First-principles data

mBEEF run on scandium telluride (Sc2Te3) [Fddd], (100) slab, d_slab = 8.1 Å finished: ionization energy = 5.4 eV
AM05 run on BaMgAu2Ga intermetallic [I-4m2] finished: density of states within about 0.4 eV of the Fermi level = 0.514 states/eV per atom